Computed values

β-Si3N4 in P63/m, at 15 GPa / HSE06@PBE / calculated energy gap 5.99 eV; vs observed: Si3N4 (amorphous) at ambient pressure: band gap = 5.0 eV (approximate value)
MgZr2TiBi2 in Immm, +2% biaxial strain in the (001) plane / DFT (r2SCAN) / density of states within about 0.2 eV of the Fermi energy 0.568 states/eV per atom
rocksalt InSe in Fm-3m / optB88-vdW / mean atomic volume 26.0 Å³/atom
NbSe2, 2D sheet / SevenNet-l3i5 (machine-learned potential) / lowest zone-centre optic mode frequency (negative when imaginary) 122.9 cm-1
PdVGeSi in Pm / DFT (r2SCAN) / mean atomic volume 14.9 Å³/atom
ordered SrZr0.5Ti0.5O3 in I4/m / PW91 / calculated direct gap E_g,dir 2.611 eV
HfGeO4 in Pmmn / AM05 / calculated energy gap 1.08 eV
Ca2CuO2Br2, 2D sheet / DFT (LDA) / lowest zone-centre optic mode frequency (negative when imaginary) 61.07 cm-1